Relaxed structures from a DFT study of Al substituting for Ni at the coincidence interface of Pnma NiSi(010) with Ta-terminated WC-type TaN(0001)

They can include metastable forms and reference structures, such as a clean host or a free molecule. Learned potentials proposed many of the starting structures, and made any amorphous part.

A slab (AlN57Ni71Si72Ta76), relaxed in r2SCAN with the first 58 atoms held:
277
Lattice="5.1101 5.5699 0 -15.3303 11.1397 0 0 0 34.4" pbc="T T F"
N -0.074 0.085 13.691
N -1.903 2.437 13.698
N 1.021 2.714 13.693
N -3.801 4.75 13.738
N -0.84 5.051 13.725
N 2.139 5.364 13.677
N 0.242 7.666 13.691
N -10.554 9.184 13.733
N -7.588 9.476 13.725
N -4.634 9.766 13.745
N -12.416 11.509 13.699
N -9.488 11.824 13.68
N -6.497 12.125 13.7
N -11.359 14.149 13.678
N -8.415 14.457 13.674
N -8.675 6.841 13.757
N -5.695 7.109 13.754
N -2.747 7.384 13.77
N -1.7 10.045 13.775
Ta 0.819 4.392 15.137
Ta 1.862 7.042 15.098
Ta -7.904 11.197 15.1
Ta -12.706 13.131 15.128
Ta -9.766 13.466 15.105
Ta -6.839 13.784 15.136
Ta -0.34 1.745 15.156
Ta -2.147 4.115 15.248
Ta 3.726 4.629 15.182
Ta -7.13 6.185 15.24
Ta -4.139 6.348 15.224
Ta -1.116 6.737 15.195
Ta -8.928 8.512 15.241
Ta -5.986 8.781 15.188
Ta -3.072 9.076 15.245
Ta -0.087 9.301 15.15
Ta -13.846 10.562 15.159
Ta -10.824 10.837 15.226
Ta -4.951 11.445 15.183
Si 2.403 5.701 17.246
Ni -6.505 12.171 17.19
Ni 1.123 1.718 17.268
Si -0.159 3.743 17.339
Ni 0.737 7.537 17.307
Si -10.601 8.76 17.346
Si -7.922 10.109 17.319
Si -12.514 11.301 17.301
Si -9.82 14.911 17.269
Ni -1.857 2.303 17.388
Si -2.525 5.937 17.367
Si -5.017 9.732 17.426
Si -2.6 10.581 17.409
Ni -8.991 12.522 17.361
Ni -11.563 13.456 17.361
Si -5.064 4.278 17.529
Ni -9.11 6.964 17.486
Ni -4.237 7.472 17.526
Ni -6.747 7.99 17.485
Ni -1.676 8.162 17.463
Ta -0.317 1.745 6.503
Ta -5.16 3.797 6.535
Ta -2.203 4.093 6.522
Ta 0.757 4.385 6.508
Ta 3.72 4.674 6.5
Ta -7.036 6.136 6.544
Ta -4.082 6.434 6.542
Ta -1.127 6.73 6.529
Ta 1.832 7.024 6.513
Ta -8.913 8.476 6.529
Ta -5.958 8.771 6.54
Ta -3.004 9.069 6.544
Ta -13.758 10.533 6.501
Ta -10.797 10.822 6.509
Ta -7.837 11.113 6.519
Ta -4.88 11.408 6.534
Ta -12.685 13.173 6.5
Ta -9.722 13.462 6.502
Ta -6.761 13.753 6.514
N -0.049 0.083 7.968
N -1.935 2.432 7.981
N 1.026 2.723 7.971
N -3.819 4.775 8.005
N -0.861 5.069 7.99
N 2.1 5.362 7.974
N -8.652 6.82 8.007
N -5.698 7.114 8.014
N -2.743 7.412 8.011
N 0.214 7.707 7.996
N -10.532 9.165 7.986
N -7.575 9.456 7.998
N -4.62 9.752 8.011
N -1.666 10.049 8.014
N -12.418 11.513 7.97
N -9.458 11.803 7.977
N -6.498 12.096 7.99
N -11.344 14.153 7.967
N -8.382 14.444 7.972
Ta -0.329 1.746 9.38
Ta -5.173 3.797 9.415
Ta -2.214 4.091 9.402
Ta 0.746 4.385 9.384
Ta 3.705 4.677 9.376
Ta -7.054 6.139 9.427
Ta -4.097 6.434 9.424
Ta -1.139 6.729 9.409
Ta 1.821 7.023 9.388
Ta -8.934 8.484 9.41
Ta -5.977 8.777 9.42
Ta -3.021 9.071 9.427
Ta -13.776 10.539 9.378
Ta -10.817 10.83 9.387
Ta -7.858 11.123 9.395
Ta -4.899 11.416 9.414
Ta -12.701 13.177 9.376
Ta -9.742 13.469 9.376
Ta -6.782 13.762 9.39
N -0.055 0.083 10.824
N -1.933 2.433 10.835
N 1.021 2.723 10.825
N 2.099 5.359 10.825
N -10.544 9.173 10.845
N -12.426 11.514 10.828
N -9.472 11.806 10.831
N -6.507 12.104 10.843
N -11.352 14.155 10.82
N -8.393 14.45 10.824
N -3.821 4.771 10.866
N -0.863 5.066 10.85
N -8.66 6.827 10.871
N -5.705 7.114 10.878
N -2.748 7.409 10.876
N 0.211 7.704 10.85
N -7.586 9.46 10.856
N -4.627 9.754 10.872
N -1.673 10.048 10.881
Ta -0.326 1.746 12.269
Ta -5.168 3.787 12.303
Ta -2.205 4.087 12.304
Ta 0.754 4.381 12.273
Ta 3.706 4.676 12.266
Ta -7.055 6.138 12.331
Ta -4.093 6.426 12.326
Ta -1.135 6.72 12.303
Ta 1.833 7.02 12.264
Ta -8.935 8.492 12.311
Ta -5.978 8.777 12.313
Ta -3.019 9.066 12.332
Ta -13.778 10.54 12.269
Ta -10.822 10.831 12.289
Ta -7.862 11.127 12.272
Ta -4.901 11.421 12.305
Ta -12.703 13.176 12.261
Ta -9.748 13.473 12.253
Ta -6.784 13.772 12.279
Si -0.547 1.055 18.809
Ni 3.726 4.475 18.806
Si 2.019 2.971 18.879
Ni -14.131 10.656 18.911
Si -7.931 13.861 18.861
Si -3.295 3.023 19.015
Ni -1.584 4.53 19.005
Ni 0.969 5.104 18.959
Si -0.664 6.729 18.991
Ni -11.557 10.015 19.03
Si -10.637 12.149 18.977
Ni -4.053 5.276 19.218
Si -5.763 6.774 19.163
Si -8.234 8.355 19.185
Si -3.159 8.532 19.22
Ni -6.534 10.005 19.182
Si -5.624 12.187 19.238
Ni -1.453 10.082 19.282
Ni -9 10.614 19.269
Ni -3.974 10.69 19.325
Ni -1.577 2.322 20.532
Si 2.677 5.696 20.518
Ni -11.704 13.509 20.536
Ni 1.028 1.655 20.552
Si 0.104 3.827 20.607
Si -12.584 11.316 20.61
Si -10.01 15.005 20.553
Ni 0.984 7.242 20.685
Ni -9.13 12.824 20.681
Si -4.962 3.879 20.844
Si -2.398 5.774 20.778
Ni -1.54 7.939 20.818
Si -10.071 9.372 20.768
Ni -6.632 13.47 20.814
Si -7.48 5.748 20.932
Ni -9.192 7.218 20.918
Ni -4.101 7.264 20.896
Ni -6.649 7.92 20.946
Si -4.995 9.441 20.916
Si -7.452 11.271 20.854
Si -0.592 1.07 22.206
Si 1.995 2.917 22.215
Ni 3.665 4.452 22.203
Si -3.114 2.922 22.332
Ni -1.435 4.439 22.345
Ni 1.105 5.106 22.27
Ni -14.218 10.728 22.261
Si -10.809 12.264 22.277
Si -0.563 6.64 22.422
Ni -11.678 10.058 22.358
Ni -9.141 10.721 22.367
Si -8.255 14.131 22.352
Ni -3.977 5.124 22.484
Si -3.1 8.535 22.528
Si -5.7 12.214 22.532
Si -5.666 6.639 22.578
Si -8.244 8.528 22.557
Ni -6.551 10.027 22.612
Ni -1.413 10.026 22.572
Ni -3.994 10.704 22.564
Ni 1.023 1.671 23.914
Ni -1.508 2.306 23.918
Si 2.698 5.63 23.935
Ni -11.788 13.523 23.935
Si -10.111 15.069 23.941
Si 0.182 3.82 23.955
Ni 1.072 7.201 24.013
Si -12.589 11.339 23.994
Ni -9.253 12.894 23.983
Si -2.353 5.707 24.096
Si -10.142 9.464 24.05
Si -7.633 11.379 24.093
Ni -6.694 13.531 24.136
Si -4.886 3.86 24.206
Ni -9.219 7.223 24.176
Ni -4.021 7.234 24.16
Ni -1.458 7.906 24.172
Si -7.493 5.718 24.266
Ni -6.616 7.886 24.26
Si -4.93 9.433 24.26
Si -0.653 0.983 25.512
Si -2.961 2.848 25.64
Ni -1.323 4.438 25.631
Ni 3.606 4.385 25.62
Ni 1.153 4.997 25.626
Ni -6.701 10.055 25.623
Ni -14.193 10.759 25.55
Ni -9.21 10.722 25.662
Si -10.73 12.441 25.669
Si -8.317 14.199 25.698
Si 1.922 2.742 25.796
Si -0.404 6.59 25.785
Si -8.362 8.59 25.767
Si -3.061 8.591 25.785
Ni -11.706 10.17 25.788
Si -5.768 12.17 25.798
Ni -3.873 5.025 25.922
Si -5.52 6.6 25.895
Ni -1.322 10.069 25.929
Ni -3.961 10.729 25.92
Ni 0.69 1.34 27.314
Ni 1.38 7.064 27.261
Ni -9.306 7.316 27.314
Ni -1.446 7.84 27.267
Ni -6.866 13.445 27.305
Si 0.055 3.618 27.426
Si -2.237 5.793 27.415
Ni -3.955 7.325 27.363
Si -12.566 11.637 27.351
Ni -11.588 13.763 27.355
Si -7.49 6.004 27.524
Al -6.259 8.5 27.477
Si -10.2 9.367 27.454
Si -7.93 11.353 27.53
Si -10.305 15.802 27.499
Si 2.308 4.804 27.639
Si -4.756 3.597 27.653
Ni -2.409 3.599 27.729
Ni -10.283 11.588 27.746
Ni -5.756 10.882 27.752
Si -1.529 1.469 27.855
Si -9.212 13.607 27.881
Si -3.882 9.526 28.083
Ni -1.691 9.819 28.592

A slab (AlN57Ni71Si72Ta76), relaxed in r2SCAN with the first 58 atoms held:
277
Lattice="5.1101 5.5699 0 -15.3303 11.1397 0 0 0 34.4" pbc="T T F"
N -0.074 0.085 13.691
N -1.903 2.437 13.698
N 1.021 2.714 13.693
N -3.801 4.75 13.738
N -0.84 5.051 13.725
N 2.139 5.364 13.677
N 0.242 7.666 13.691
N -10.554 9.184 13.733
N -7.588 9.476 13.725
N -4.634 9.766 13.745
N -12.416 11.509 13.699
N -9.488 11.824 13.68
N -6.497 12.125 13.7
N -11.359 14.149 13.678
N -8.415 14.457 13.674
N -8.675 6.841 13.757
N -5.695 7.109 13.754
N -2.747 7.384 13.77
N -1.7 10.045 13.775
Ta 0.819 4.392 15.137
Ta 1.862 7.042 15.098
Ta -7.904 11.197 15.1
Ta -12.706 13.131 15.128
Ta -9.766 13.466 15.105
Ta -6.839 13.784 15.136
Ta -0.34 1.745 15.156
Ta -2.147 4.115 15.248
Ta 3.726 4.629 15.182
Ta -7.13 6.185 15.24
Ta -4.139 6.348 15.224
Ta -1.116 6.737 15.195
Ta -8.928 8.512 15.241
Ta -5.986 8.781 15.188
Ta -3.072 9.076 15.245
Ta -0.087 9.301 15.15
Ta -13.846 10.562 15.159
Ta -10.824 10.837 15.226
Ta -4.951 11.445 15.183
Si 2.403 5.701 17.246
Ni -6.505 12.171 17.19
Ni 1.123 1.718 17.268
Si -0.159 3.743 17.339
Ni 0.737 7.537 17.307
Si -10.601 8.76 17.346
Si -7.922 10.109 17.319
Si -12.514 11.301 17.301
Si -9.82 14.911 17.269
Ni -1.857 2.303 17.388
Si -2.525 5.937 17.367
Si -5.017 9.732 17.426
Si -2.6 10.581 17.409
Ni -8.991 12.522 17.361
Ni -11.563 13.456 17.361
Si -5.064 4.278 17.529
Ni -9.11 6.964 17.486
Ni -4.237 7.472 17.526
Ni -6.747 7.99 17.485
Ni -1.676 8.162 17.463
Ta -0.317 1.745 6.504
Ta -5.16 3.797 6.535
Ta -2.203 4.093 6.522
Ta 0.757 4.385 6.508
Ta 3.72 4.674 6.5
Ta -7.036 6.136 6.544
Ta -4.082 6.434 6.542
Ta -1.127 6.73 6.529
Ta 1.832 7.024 6.513
Ta -8.913 8.476 6.529
Ta -5.958 8.771 6.54
Ta -3.004 9.069 6.544
Ta -13.758 10.533 6.501
Ta -10.796 10.822 6.509
Ta -7.837 11.113 6.519
Ta -4.88 11.408 6.535
Ta -12.685 13.173 6.5
Ta -9.722 13.462 6.502
Ta -6.761 13.753 6.514
N -0.048 0.083 7.969
N -1.935 2.432 7.981
N 1.026 2.723 7.971
N -3.819 4.775 8.005
N -0.861 5.069 7.99
N 2.1 5.362 7.974
N -8.652 6.82 8.007
N -5.698 7.114 8.014
N -2.743 7.412 8.011
N 0.214 7.707 7.996
N -10.532 9.165 7.986
N -7.575 9.456 7.999
N -4.619 9.752 8.011
N -1.666 10.049 8.014
N -12.418 11.513 7.971
N -9.458 11.803 7.977
N -6.498 12.096 7.99
N -11.344 14.153 7.967
N -8.382 14.444 7.972
Ta -0.329 1.746 9.38
Ta -5.173 3.797 9.415
Ta -2.214 4.091 9.402
Ta 0.746 4.385 9.385
Ta 3.705 4.677 9.376
Ta -7.054 6.139 9.427
Ta -4.097 6.434 9.424
Ta -1.139 6.729 9.409
Ta 1.821 7.023 9.388
Ta -8.934 8.484 9.41
Ta -5.976 8.777 9.421
Ta -3.021 9.071 9.427
Ta -13.776 10.539 9.378
Ta -10.817 10.83 9.388
Ta -7.858 11.123 9.395
Ta -4.899 11.416 9.414
Ta -12.701 13.177 9.376
Ta -9.742 13.469 9.376
Ta -6.782 13.762 9.39
N -0.055 0.083 10.825
N -1.933 2.433 10.835
N 1.021 2.723 10.825
N 2.099 5.359 10.825
N -10.544 9.173 10.845
N -12.426 11.514 10.828
N -9.472 11.806 10.831
N -6.507 12.104 10.843
N -11.352 14.155 10.82
N -8.392 14.45 10.824
N -3.821 4.771 10.867
N -0.863 5.066 10.851
N -8.66 6.827 10.871
N -5.705 7.114 10.878
N -2.748 7.409 10.877
N 0.211 7.704 10.851
N -7.586 9.46 10.856
N -4.627 9.754 10.873
N -1.673 10.047 10.881
Ta -0.326 1.746 12.269
Ta -5.168 3.787 12.303
Ta -2.205 4.087 12.304
Ta 0.755 4.381 12.273
Ta 3.706 4.676 12.267
Ta -7.055 6.138 12.331
Ta -4.094 6.426 12.326
Ta -1.135 6.72 12.303
Ta 1.833 7.02 12.264
Ta -8.935 8.492 12.311
Ta -5.978 8.777 12.313
Ta -3.019 9.066 12.332
Ta -13.778 10.54 12.27
Ta -10.822 10.831 12.289
Ta -7.861 11.127 12.272
Ta -4.901 11.421 12.305
Ta -12.703 13.177 12.261
Ta -9.748 13.473 12.254
Ta -6.784 13.772 12.279
Si -0.539 1.048 18.801
Ni 3.732 4.471 18.801
Si 2.026 2.97 18.877
Ni -14.123 10.648 18.916
Si -7.942 13.861 18.872
Si -3.297 3.035 19.007
Ni -1.583 4.533 19.003
Ni 0.971 5.106 18.953
Si -0.664 6.731 18.988
Ni -11.555 10.012 19.03
Si -10.634 12.146 18.977
Ni -4.056 5.287 19.206
Si -5.777 6.782 19.168
Si -8.235 8.348 19.193
Si -3.159 8.543 19.215
Ni -6.54 10.006 19.186
Si -5.629 12.193 19.243
Ni -1.457 10.09 19.284
Ni -9.005 10.607 19.265
Ni -3.981 10.696 19.327
Ni 1.04 1.647 20.546
Ni -1.572 2.322 20.511
Si 2.684 5.698 20.504
Ni -11.697 13.499 20.538
Si 0.114 3.818 20.591
Si -12.57 11.301 20.624
Si -10.004 14.996 20.555
Ni 0.987 7.248 20.667
Ni -9.134 12.816 20.699
Si -4.964 3.891 20.837
Si -2.405 5.789 20.763
Ni -1.542 7.95 20.813
Si -10.076 9.383 20.786
Ni -6.637 13.473 20.817
Si -7.491 5.754 20.938
Ni -9.204 7.22 20.935
Ni -4.109 7.274 20.878
Si -5.003 9.45 20.924
Si -7.465 11.265 20.86
Ni -6.657 7.928 20.964
Si -0.586 1.065 22.185
Si 2.007 2.915 22.203
Ni 3.671 4.449 22.193
Ni 1.115 5.108 22.242
Si -3.112 2.937 22.303
Ni -1.429 4.445 22.308
Ni -14.213 10.72 22.261
Si -10.806 12.255 22.295
Si -0.551 6.634 22.387
Ni -11.674 10.054 22.394
Ni -9.137 10.713 22.409
Si -8.248 14.122 22.37
Ni -3.973 5.142 22.477
Si -3.113 8.531 22.524
Si -5.735 12.214 22.543
Si -5.658 6.635 22.575
Si -8.268 8.534 22.569
Ni -6.568 10.031 22.628
Ni -1.42 10.029 22.563
Ni -4.007 10.705 22.578
Ni 1.018 1.67 23.887
Ni -1.504 2.326 23.879
Si 0.18 3.832 23.92
Si 2.703 5.658 23.899
Ni -11.788 13.518 23.946
Si -10.111 15.065 23.944
Ni 1.081 7.228 23.983
Si -12.606 11.332 24.025
Ni -9.247 12.877 23.995
Si -2.339 5.725 24.066
Ni -1.438 7.911 24.104
Si -10.147 9.491 24.13
Si -4.879 3.89 24.192
Ni -9.258 7.209 24.165
Ni -4.012 7.247 24.198
Ni -6.614 7.873 24.233
Si -4.925 9.414 24.247
Si -7.631 11.344 24.184
Ni -6.707 13.53 24.169
Si -7.503 5.712 24.283
Si -0.66 1.017 25.48
Si -2.933 2.881 25.597
Ni 3.604 4.426 25.591
Ni -1.315 4.471 25.606
Ni 1.153 5.041 25.562
Ni -14.233 10.759 25.582
Si 1.877 2.809 25.717
Si -0.404 6.628 25.747
Si -8.347 8.561 25.678
Ni -6.61 9.962 25.697
Si -10.721 12.46 25.684
Si -8.354 14.19 25.714
Si -2.955 8.611 25.755
Ni -11.737 10.163 25.821
Ni -9.18 10.704 25.814
Ni -3.861 5.088 25.884
Ni -1.256 10.043 25.931
Ni -4.085 10.789 25.911
Si -5.846 12.216 25.862
Si -5.595 6.683 26
Ni 1.4 7.068 27.209
Ni -3.84 7.275 27.24
Ni 0.669 1.427 27.269
Ni -1.348 7.846 27.34
Si -12.672 11.622 27.326
Ni -11.777 13.796 27.312
Si 0.034 3.664 27.405
Si -2.162 5.787 27.437
Si -7.498 6.106 27.384
Ni -9.285 7.428 27.388
Si -5.123 9.097 27.382
Ni -6.908 13.504 27.363
Si -4.693 3.594 27.485
Si -10.441 15.909 27.544
Si 2.256 4.836 27.597
Si -10.291 9.444 27.605
Ni -2.389 3.609 27.712
Si -1.536 1.486 27.85
Ni -2.983 9.595 27.815
Ni -6.084 11.068 27.849
Ni -10.478 11.675 27.772
Si -9.415 13.725 27.825
Si -8.213 11.608 27.958
Al -7.618 9.119 28.061

A slab (AlN57Ni71Si72Ta76), relaxed in r2SCAN with the first 58 atoms held:
277
Lattice="5.1101 5.5699 0 -15.3303 11.1397 0 0 0 34.4" pbc="T T F"
N -0.074 0.085 13.691
N -1.903 2.437 13.698
N 1.021 2.714 13.693
N -3.801 4.75 13.738
N -0.84 5.051 13.725
N 2.139 5.364 13.677
N 0.242 7.666 13.691
N -10.554 9.184 13.733
N -7.588 9.476 13.725
N -4.634 9.766 13.745
N -12.416 11.509 13.699
N -9.488 11.824 13.68
N -6.497 12.125 13.7
N -11.359 14.149 13.678
N -8.415 14.457 13.674
N -8.675 6.841 13.757
N -5.695 7.109 13.754
N -2.747 7.384 13.77
N -1.7 10.045 13.775
Ta 0.819 4.392 15.137
Ta 1.862 7.042 15.098
Ta -7.904 11.197 15.1
Ta -12.706 13.131 15.128
Ta -9.766 13.466 15.105
Ta -6.839 13.784 15.136
Ta -0.34 1.745 15.156
Ta -2.147 4.115 15.248
Ta 3.726 4.629 15.182
Ta -7.13 6.185 15.24
Ta -4.139 6.348 15.224
Ta -1.116 6.737 15.195
Ta -8.928 8.512 15.241
Ta -5.986 8.781 15.188
Ta -3.072 9.076 15.245
Ta -0.087 9.301 15.15
Ta -13.846 10.562 15.159
Ta -10.824 10.837 15.226
Ta -4.951 11.445 15.183
Si 2.403 5.701 17.246
Ni -6.505 12.171 17.19
Ni 1.123 1.718 17.268
Si -0.159 3.743 17.339
Ni 0.737 7.537 17.307
Si -10.601 8.76 17.346
Si -7.922 10.109 17.319
Si -12.514 11.301 17.301
Si -9.82 14.911 17.269
Ni -1.857 2.303 17.388
Si -2.525 5.937 17.367
Si -5.017 9.732 17.426
Si -2.6 10.581 17.409
Ni -8.991 12.522 17.361
Ni -11.563 13.456 17.361
Si -5.064 4.278 17.529
Ni -9.11 6.964 17.486
Ni -4.237 7.472 17.526
Ni -6.747 7.99 17.485
Ni -1.676 8.162 17.463
Ta -0.317 1.745 6.504
Ta -5.16 3.797 6.535
Ta -2.203 4.093 6.522
Ta 0.757 4.385 6.508
Ta 3.72 4.674 6.5
Ta -7.036 6.136 6.544
Ta -4.082 6.434 6.542
Ta -1.127 6.73 6.529
Ta 1.832 7.024 6.513
Ta -8.913 8.476 6.529
Ta -5.958 8.771 6.54
Ta -3.004 9.069 6.544
Ta -13.758 10.533 6.501
Ta -10.796 10.822 6.509
Ta -7.837 11.113 6.519
Ta -4.88 11.408 6.535
Ta -12.685 13.173 6.5
Ta -9.722 13.462 6.502
Ta -6.761 13.753 6.514
N -0.048 0.083 7.969
N -1.935 2.432 7.981
N 1.026 2.723 7.971
N -3.819 4.775 8.005
N -0.861 5.069 7.99
N 2.1 5.362 7.974
N -8.652 6.82 8.007
N -5.698 7.114 8.014
N -2.743 7.412 8.011
N 0.214 7.707 7.996
N -10.532 9.165 7.986
N -7.575 9.456 7.999
N -4.619 9.752 8.011
N -1.666 10.049 8.014
N -12.418 11.513 7.971
N -9.458 11.803 7.977
N -6.498 12.096 7.99
N -11.344 14.153 7.967
N -8.382 14.444 7.972
Ta -0.329 1.746 9.38
Ta -5.173 3.797 9.415
Ta -2.214 4.091 9.402
Ta 0.746 4.385 9.385
Ta 3.705 4.677 9.376
Ta -7.054 6.139 9.427
Ta -4.097 6.434 9.424
Ta -1.139 6.729 9.409
Ta 1.821 7.023 9.388
Ta -8.934 8.484 9.41
Ta -5.976 8.777 9.42
Ta -3.021 9.071 9.427
Ta -13.776 10.539 9.378
Ta -10.817 10.83 9.387
Ta -7.858 11.123 9.395
Ta -4.899 11.416 9.414
Ta -12.701 13.177 9.376
Ta -9.742 13.469 9.376
Ta -6.782 13.762 9.39
N -0.055 0.083 10.824
N -1.933 2.433 10.835
N 1.022 2.723 10.825
N 2.099 5.359 10.825
N -10.544 9.173 10.845
N -12.426 11.514 10.828
N -9.472 11.806 10.831
N -6.507 12.104 10.843
N -11.352 14.155 10.82
N -8.393 14.45 10.824
N -3.821 4.771 10.867
N -0.863 5.066 10.851
N -8.66 6.827 10.871
N -5.705 7.114 10.878
N -2.748 7.409 10.877
N 0.211 7.704 10.851
N -7.586 9.46 10.856
N -4.627 9.754 10.873
N -1.673 10.047 10.881
Ta -0.326 1.746 12.269
Ta -5.168 3.787 12.303
Ta -2.205 4.087 12.304
Ta 0.754 4.381 12.273
Ta 3.706 4.676 12.267
Ta -7.055 6.138 12.331
Ta -4.093 6.426 12.326
Ta -1.135 6.72 12.303
Ta 1.833 7.02 12.264
Ta -8.935 8.492 12.311
Ta -5.978 8.777 12.313
Ta -3.019 9.065 12.332
Ta -13.778 10.54 12.27
Ta -10.822 10.831 12.289
Ta -7.861 11.127 12.272
Ta -4.901 11.421 12.305
Ta -12.703 13.176 12.261
Ta -9.748 13.473 12.254
Ta -6.784 13.772 12.279
Si -0.554 1.056 18.804
Ni 3.723 4.474 18.802
Si 2.009 2.982 18.87
Ni -14.134 10.659 18.904
Si -7.918 13.854 18.853
Si -3.306 3.028 19.016
Ni -1.594 4.538 19.009
Ni 0.956 5.114 18.952
Si -0.674 6.741 19.001
Ni -11.554 10.009 19.031
Si -10.636 12.136 18.963
Ni -4.057 5.279 19.22
Si -5.763 6.778 19.17
Si -8.221 8.345 19.191
Si -3.154 8.523 19.23
Ni -6.525 9.994 19.183
Si -5.604 12.182 19.238
Ni -1.45 10.082 19.289
Ni -8.994 10.607 19.258
Ni -3.961 10.684 19.328
Ni 1.015 1.658 20.537
Ni -1.591 2.329 20.518
Si 2.66 5.702 20.506
Ni -11.71 13.504 20.509
Si -10.016 14.99 20.529
Si 0.088 3.838 20.603
Si -12.591 11.318 20.595
Ni 0.972 7.252 20.69
Ni -9.123 12.813 20.655
Si -2.41 5.776 20.795
Ni -1.546 7.944 20.842
Si -10.047 9.366 20.766
Si -7.439 11.27 20.837
Ni -6.617 13.465 20.81
Si -4.97 3.894 20.866
Ni -9.173 7.211 20.934
Ni -4.105 7.266 20.917
Si -4.973 9.444 20.932
Si -7.472 5.738 20.953
Ni -6.635 7.917 20.959
Si -0.624 1.058 22.173
Si 1.981 2.931 22.176
Ni 3.652 4.447 22.184
Ni -14.241 10.716 22.224
Si -10.799 12.252 22.245
Si -3.122 2.917 22.343
Ni 1.103 5.111 22.269
Ni -11.676 10.048 22.315
Si -8.27 14.123 22.317
Ni -1.442 4.447 22.357
Si -0.56 6.641 22.436
Ni -9.112 10.725 22.362
Ni -3.988 5.127 22.526
Si -5.68 12.194 22.517
Si -5.67 6.65 22.623
Si -8.221 8.535 22.566
Si -3.105 8.516 22.571
Ni -6.536 10.029 22.596
Ni -1.426 10.031 22.611
Ni -3.982 10.697 22.62
Ni 0.992 1.661 23.831
Ni -1.508 2.295 23.896
Si -12.629 11.343 23.907
Ni -11.804 13.517 23.894
Si -10.132 15.038 23.904
Si 0.18 3.833 23.963
Si 2.697 5.603 23.96
Ni 1.079 7.182 24.039
Si -10.1 9.497 24.029
Ni -9.257 12.862 23.961
Ni -6.674 13.554 24.028
Si -2.354 5.719 24.118
Si -7.573 11.376 24.132
Si -4.888 3.845 24.227
Ni -4.032 7.242 24.242
Ni -9.214 7.278 24.195
Ni -1.452 7.894 24.198
Si -7.509 5.717 24.338
Ni -6.633 7.912 24.301
Si -4.971 9.452 24.312
Si -0.61 0.98 25.491
Ni -14.203 10.714 25.472
Si 1.913 2.747 25.627
Si -2.921 2.844 25.625
Ni 3.628 4.323 25.634
Ni -1.317 4.434 25.627
Ni -11.702 10.136 25.585
Si -10.87 12.35 25.585
Si -8.306 14.162 25.588
Ni 1.166 4.953 25.713
Ni -9.206 10.827 25.686
Si -0.383 6.573 25.836
Si -3.043 8.604 25.817
Si -8.366 8.72 25.767
Ni -6.649 10.164 25.835
Si -5.823 12.369 25.806
Ni -3.883 5.044 25.921
Si -5.606 6.562 25.936
Ni -4.101 10.813 25.933
Ni -1.291 10.003 25.982
Ni 0.954 1.368 27.242
Ni -6.768 8.001 27.157
Ni 1.519 6.999 27.258
Ni -3.986 7.286 27.313
Ni -9.362 7.522 27.322
Ni -6.897 13.796 27.34
Si 0.071 3.561 27.379
Ni -1.401 7.819 27.35
Si -4.67 3.483 27.499
Si -2.256 5.778 27.463
Si -7.628 6.034 27.533
Si -10.183 9.633 27.522
Si -10.273 15.969 27.502
Si -5.118 9.34 27.59
Si -12.562 10.848 27.589
Si -8.026 11.683 27.554
Ni -2.332 3.56 27.73
Si 2.481 4.81 27.68
Ni -10.337 11.909 27.727
Si -1.351 1.459 27.806
Ni -2.977 9.539 27.9
Ni -5.887 11.393 27.865
Al -12.128 13.488 27.857
Si -9.164 13.889 27.932
